Compound, Symmetry, Case, Method, Work function [eV]
Ta2Nb2CN3, "P-3m1, #164", "(11-20) surface plane, thickness t = 6.1 Å", optB88-vdW, 4.23
CaMg3, P63/mmc, "(10-11) surface, 11.8 Å film", MS-PBEl, 3.36